Compound & Symmetry & System & Method & Remark & Defect formation energy [eV] \\
\hline
In$_6$SbAs$_4$P & Cm & neutral point defect Sb$_{i}$, 36-atom supercell, referenced to the pure elements & PBEsol & doubtful & 2.31 \\
monoclinic lanthanum tantalate & - & neutral point defect V$_{O}$ (site 3 of 4), 24-atom supercell, referenced to the pure elements & PBE & - & 6.31 \\